With r2SCAN, we obtain for CoSi2 (Fm-3m) (fluorite-type structure, in compression along [100], other stresses relaxed) a true stress in compression at 12% strain of 34.1 GPa.
With r²SCAN+rVV10, we obtain for the reaction Al(CH3)* + F* + CH4(g) → Al(CH3)2* + HF(g) at a top Al atom (originally bonded to 3 O and 3 F) on fluorinated α-Al2O3(0001), with 15.3 F per nm² (1.37 nm² cell) (remark: not checked against measurements) an energy of reaction for ligand uptake of 3.30 eV.
Calculations on Ta((CH3)3CN)(CH3NCH2)(N(CH3)2)2 adsorbed on N-terminated ε-TaN(10-11) with rev-vdW-DF2 yield a minimum bond length from adsorbed-species tantalum to surface nitrogen of 2.05 angstrom, a d_min(Ta_ads-Ta_surf) of 3.26 angstrom, a minimum bond length from adsorbed-species carbon to surface tantalum of 2.30 angstrom, a minimum bond length from adsorbed-species nitrogen to surface tantalum of 2.17 angstrom, a d_max(Ta-N) within the adsorbate of 2.42 angstrom and a d_max(C-N) within the adsorbate of 1.49 angstrom.
When TiSi2 (Fddd) is measured, the work function is 4 eV. With r²SCAN+rVV10//rev-vdW-DF2, we obtain for TiSi2(011) surface (Fddd, orthorhombic) (outer planes as cut: Si2/Si2/Ti2/Si2 at depths of 0.0/1.0/2.0/3.0 Å, axes: 4.8 × 8.3 × 8.5 Å) (remark: not checked against measurements) a vacuum work function of 5.0 eV.
Calculations on oxygen vacancy near the a-SiO2/a-InGaZnO4 interface (model 2) (2.3 Å into the amorphous InGaZnO4 from interface 1, total charge +2, reaction: H in the O vacancy + H on a nearby anion → the vacancy + H2) with r2SCAN (remark: one path at one site in one model; an end point may not be fully relaxed; may include a change elsewhere in the stack; the path dips below its end; the reactants have a lower arrangement; only H's modes are counted, with one too many at the saddle; not checked against measurements) yield a forward-barrier shift from zero-point motion with hydrogen of -0.098 eV, a zero-point correction to the forward migration or reaction barrier for ²H of -0.070 eV, a ΔZPE of the reverse barrier with hydrogen of -0.023 eV, a ZPVE correction to the reverse reaction barrier with D of -0.016 eV, a zero-point energy of the products minus that of the reactants, with hydrogen of -0.076 eV and a ZPE(final state) − ZPE(initial state), D isotope of -0.053 eV.
Calculations on NiI2 adsorbed on the Ni/Si-terminated NiSi(111) surface with rev-vdW-DF2 (remark: some starts fell apart, so it may be short-lived) yield an adsorption-induced change in zero-point energy of 0.02 eV, a q_ads (Bader) of -0.85 e, a ΔΦ_ads at an area of 1.16 nm² per adsorbate of 0.08 eV and a highest unscaled harmonic adsorbate frequency ω_max of 221 cm-1.
With RPBE at r²SCAN's lattice, we obtain for a hydrogen–phosphorus defect pair (H_i–P_Si) in hafnon (HfSiO4) (charge -2, C1 symmetry, local vibrational mode: the 2nd highest of 2, a bend or wag of H across its bonds to Si and Si) (remark: the structure may be metastable in r2SCAN) a mode frequency (harmonic) of 1337 cm-1.
Calculations on the 18 Ga atoms in amorphous In-Ga oxide (In:Ga = 3:1) (defect-free, quenched sample 3) with LAK on r²SCAN geometries (remark: such values missed their lab check; a learned potential made the glass) yield an average magnitude of the ⁷¹Ga quadrupole coupling constant C_Q over all Ga atoms of 17.1 MHz, a mean absolute ⁷¹Ga quadrupolar coupling constant C_Q over the 15 sites coordinated by 4 O atoms of 17.7 MHz and a mean absolute ⁷¹Ga quadrupolar coupling constant C_Q over the 3 sites coordinated by 5 O atoms of 14.0 MHz.
With r2SCAN, we obtain for interstitial O in a-InGaZnO4 cooled at a rate of 3 K ps⁻¹ (site with a peroxide configuration at q = 0, O–Ga bonds of 1.93 and 1.94 Å on one O, O–In of 2.25 Å and O–Zn of 2.38 Å on the other) (remark: a learned potential made the glass; not checked against measurements, and a related check on crystals missed; a single hole may be bound too weakly; one site in one model) a transition level ε(0/-1) measured down from the CBM of 0.57 eV, a transition level ε(-1/-2) measured down from the CBM of 0.65 eV, a transition level ε(0/-1) measured from the VBM of 0.86 eV and a transition level ε(-1/-2) measured from the VBM of 0.78 eV.
With B2GP-PLYP-D3(BJ)//ωB97X-D3(BJ), we obtain for the gas-phase ion-pair formation e⁻ + TeHMe → TeMe⁺ + H⁻ + e⁻ (remark: not checked against measurements) a thermodynamic threshold energy at 0 K of 10.38 eV.
Calculations on wurtzite Al0.75Sc0.25N with Y on 8.33% of the cation sites ((0001) film at -1% biaxial strain, one quasi-random Al32Sc12Y4N48 cell) with r²SCAN+rVV10 (remark: this method missed its lab check) yield a k_t^2 of 14.1 %.
With r²SCAN+rVV10, we obtain for cobalt cluster containing 5 atoms, supported on ruthenium(0001) (most favorable adsorption geometry found, cluster unreacted with the surface) (remark: this method missed its lab check) an energy per atom to break the cluster up completely into isolated adatoms on the surface of 0.39 eV, a cluster binding energy per atom with respect to atoms in vacuum (> 0 if bound) of 4.41 eV and a fragmentation energy into adsorbed clusters of 3 and 2 atoms of 0.95 eV.
With LAK + defect scattering theory, we obtain for off-center N on Re's site in Re2Al (I4/mmm) (remark: not checked against measurements) a direction-averaged residual resistivity per atomic percent in the dilute limit of 35.0 μΩ cm per at.%.
Calculations on the reaction O-H* + RuO4 → O* and (RuO4·H)* on amorphous MoO3, OH coverage 4.1 nm⁻² (native MoOx model) (in-plane cell area 1.46 nm²) with r²SCAN+rVV10 (remark: one patch of a glass that a learned potential made) yield a H–O separation at the saddle point for the bond that forms of 1.04 angstrom, a d_TS(O–H) of the bond cleaved in the reaction of 1.52 angstrom and a lower bound for the imaginary normal-mode frequency of the first-order saddle point of 49 cm-1.
With B2GP-PLYP-D3(BJ)//ωB97X-D3(BJ), we obtain for gaseous BMe(NMe2)2 (name: bis(dimethylamino)(methyl)borane) (remark: not checked against measurements) an ionization energy (adiabatic) of 7.48 eV.
Calculations on the δ-Ni2Si(100) slab in which one Si atom 0.6 Å below the Ni-terminated surface is replaced by Mo (axes chosen so that b < a < c) with RPBE on rescaled rev-vdW-DF2 geometries (remark: the same calculation in rev-vdW-DF2 missed its lab check on pure metals; reference state: metastable, as a structure with a displaced host atom lies lower) yield an energy of the impurity at this site relative to the same kind of site 3.5 Å deep (negative means more stable here) of -0.16 eV.
With PBEsol, we obtain for Pca2₁ Hf0.5Zr0.5O2 ((111) film, -1% biaxial strain, Hf16Zr16O64 SQS cell, homogeneous polarization switching with polar and spacer layers interchanged) (remark: not checked against measurements) a ferroelectric switching barrier of 56.7 meV per formula unit and a half of the polarisation reversal 2P_s along the c-axis of 56.4 μC cm⁻².
Calculations on SiF4 adsorbed on monolayer WSe2 (freestanding) (molecular adsorption, coverage 0.66 nm⁻²) with rev-vdW-DF2//r²SCAN+rVV10 (remark: not checked against measurements) yield an adsorbate binding energy E_b (more negative = stronger binding) of -0.19 eV.
Calculations on an In atom (bonded to 6 O and 1 H; to 6 O without the defect; 1.98 Å from the defect) at interstitial H (charge -1; as H on metal; nearest metals Zn at 1.6 Å, In at 2.0 Å, In at 2.4 Å, Zn at 2.8 Å and Ga at 3.7 Å) in amorphous multicomponent oxide with In, Ga and Zn cations in a mole ratio of 2:1:1 with HSE06 on r²SCAN geometries (remark: such values missed their lab check, which had only other elements; a learned potential made the glass; usually not the lowest form at this charge; includes a lasting rearrangement of the glass) yield a quadrupole coupling constant C_Q of ¹¹⁵In of 152 MHz.
Calculations on the etch step (*O)SiF3 + HF(g) → *OH + SiF4(g) (HF breaking the last Si-O back bond; once the site has reacted with 2 HF) on hydroxylated low-cristobalite SiO2(101) with 4.9 non-geminal silanols per nm² (1.63 nm² slab cell) with transition-state theory on r²SCAN+rVV10 (remark: this method missed its lab check on barriers) yield a log10 of the reaction rate per free site (s⁻¹) from the gas at 1 Torr and 250 °C of -3.1, a log10 of the reaction rate per free site (s⁻¹) from the gas at 1 Torr and 600 °C of -1.0, a log10 of the rate constant (s⁻¹) from the adsorbed state at 25 °C of -8.2, a log10 of the rate constant (s⁻¹) from the adsorbed state at 250 °C of 0.6 and a log10 of the rate constant (s⁻¹) from the adsorbed state at 600 °C of 5.3.
With ωB97X-D3(BJ), we obtain for the reactant complex of the gas-phase protolysis MoO2Br2 + (CH3)3CNH2 → MoO2((CH3)3CNH)Br + HBr (singlet) a r(H–Br) for the bond made in the reaction of 2.60 angstrom and a hydrogen-bromine bond order from Mayer analysis for the bond that the reaction forms of 0.02.
Calculations on the reaction Hf(NMe2)4 → HfC8H24N4(H)* (in which the surface's O-H bond parts, with what it took from the surface in brackets; Hf(NMe2)4 = tetrakis(dimethylamido)hafnium) at a full inhibitor layer of trimethoxy(phenyl)silane (bound by SiPh(OMe)3 + H* → SiC8H11O2* + CH4O; 2.5 per nm²) on OH-terminated amorphous HfO2 (6.7 OH nm⁻²) (in-plane cell area 1.19 nm²) with r²SCAN+rVV10 (remark: not checked against measurements; a surface atom is drawn up, over an unknown barrier; an unconfirmed saddle; one patch of a glass that a learned potential made) yield an apparent activation energy relative to the separated reactants of 0.77 eV, an E_TS − E_IS, with the adsorbed state as initial state (IS) of 1.63 eV and an inhibitor-induced shift in transition-state energy (inhibited minus uninhibited surface, each at its best site) of 3.22 eV.
With rev-vdW-DF2, we obtain for C absorbed interstitially just under the (110) surface of Rh (1.6 C atoms/nm², lowest-energy site within 2.15 Å below the surface) a wavenumber ν̃ of the lowest of three localised carbon vibrations in a static lattice of 525 cm-1, a C vibrational frequency (second highest of three modes, frozen lattice) of 535 cm-1 and a vibrational wavenumber of C in the frozen host (highest of its three modes) of 574 cm-1.
With r2SCAN, we obtain for an O atom (bonded to 3 Ga at 1.85 to 1.91 Å) in Ga2O3 in the amorphous phase (sample 3, generated by quenching, no defect introduced) (remark: such values missed their lab check; a learned potential made the glass) a C_Q(¹⁷O) of 5.67 MHz and an asymmetry parameter η of the electric field gradient tensor of 0.58.
With scalar-relativistic LDA, we obtain for a pair of neutral V and Cs atoms in vacuum (lowest-energy state found, with respect to the isolated atoms) (remark: not checked against measurements) an E_int at R = 2.2 Å of 0.114 eV, an E_int at R = 2.4 Å of -0.643 eV, an E_int at R = 2.6 Å of -0.892 eV and an E_int at R = 2.8 Å of -1.022 eV.
Calculations on an O vacancy near the interface of amorphous HfO2 on amorphous InGaZn4O7 (1.0 Å into the amorphous HfO2 from interface 1, at a site bonded to 2 Hf + 1 Zn, Fermi level at the VBM of amorphous InGaZn4O7, against O2 molecules) with HSE06 (remark: one site in one model; a charge may be bound only by the small cell; not checked against measurements) yield an E_f (q = +1) of 2.63 eV.
Calculations on gaseous Al(NEt2)3 (name: tris(diethylamido)aluminium) with r²SCAN-D4//ωB97X-D3(BJ) (remark: not checked against measurements; the ion is at best metastable) yield an electron affinity (adiabatic) of 0.02 eV and a vertical photodetachment energy of the anion of 0.91 eV.
Calculations on a bilayer of H-MoSTe (S-Mo-Te from the bottom) on WSe2 with its upper layer shifted 5/12 of the cell's long diagonal from AbA AbA stacking (sites lettered from the bottom, anions in capitals, strained to a common lattice, AbA BcB is at 1/3) with r²SCAN+rVV10 (remark: not checked against measurements) yield a total energy relative to the AbA BcB configuration of 10.88 meV per unit cell, an interlayer distance between facing atomic planes of 3.176 angstrom and a change in electrostatic potential from the bottom vacuum to the top vacuum of 1370.1 mV.
Calculations on an O atom (bonded to 1 In, 1 Ga and 1 Zn; 2.87 Å from the defect) at an O vacancy holding one H (charge -1; as H on metal; the missing O was bonded to 1 In and 2 Ga; nearest metals In at 1.6 Å, Ga at 1.7 Å, Ga at 2.0 Å, Zn at 3.4 Å and In at 3.8 Å) in amorphous multicomponent oxide with In, Ga and Zn cations in a mole ratio of 1:2:1 with r2SCAN (remark: not checked against measurements; a learned potential made the glass; metals trap two of the electrons, and in HSE06 such forms are almost never as stable as charge +1; without the cell's charged background, about 0.2 eV higher per unit of positive charge; with the core hole its sign may differ) yield an initial-state O 1s core-level shift (CLS) from the mean O binding energy in the defect-free film of -0.39 eV and an initial-state O 1s core-level binding energy shift relative to the same atom in the defect-free structure of 0.25 eV.
With harmonic transition-state theory on rev-vdW-DF2, we obtain for the reaction CuCl* + Al* → AlCl* + Cu* on Al-terminated θ-CuAl2(001) (remark: this method missed its lab check on barriers; the saddle is only one stage's, and another may be higher; DFT didn't follow the whole path) a log₁₀(k_1/s⁻¹), forward step, per site with θ = 1 for each adsorbed reactant, T = 200 °C of 6.9, a log₁₀(k_1/s⁻¹), forward step, per site with θ = 1 for each adsorbed reactant, T = 300 °C of 7.9 and a log₁₀(k_1/s⁻¹), forward step, per site with θ = 1 for each adsorbed reactant, T = 400 °C of 8.7.
Calculations on LiPt (P-6m2, hexagonal) (structure optimized with r2SCAN) with PBEsol + Boltzmann transport with a constant relaxation time (remark: the same calculation in r2SCAN missed its lab check on Hall coefficients for a constant mean free path; the mean Hall coefficient's sign depends on the scattering that is assumed; so anisotropic that a polycrystal's value can lie far from the mean) yield a weak-field ordinary Hall coefficient at 295 K with the magnetic field along the a axis of -0.560 ×10⁻¹⁰ m³/C, a low-field ordinary Hall coeff. (295 K, B ∥ c, n-type negative) of 2.08 ×10⁻¹⁰ m³/C and an ordinary R_H at 295 K (low-field limit, directional average, negative if electron-like) of 0.320 ×10⁻¹⁰ m³/C.
Calculations on the gas-phase reaction Cu(dmp)2 → Cu(dmp) + dmp (dmp: 3-dimethylaminopropyl) with PBE0-D3(BJ) (remark: not checked against measurements) yield a bond dissociation enthalpy, ΔH_298 of 200.9 kJ/mol and a reaction entropy at a temperature of 298 K and a pressure of 1 bar of 230 J/(mol K).